- L12 TaCo3 (space group Pm-3m): TM density of states N(E) averaged over approximately EF ± 0.4 eV 0.876 states/eV per atom